Computed values

formula & space group & case & functional & remark & formation energy above that of the most favorable C site, at the Pt-rich extreme where the formation energy of a native defect falls to zero [eV] \\
\hline
PtAl2 & Fm-3m & off-center C on Al's site & RPBE & not checked against measurements; a lower pair with a displaced host atom isn't counted; only metastable, as the same atoms are lower as a pair & 1.77 \\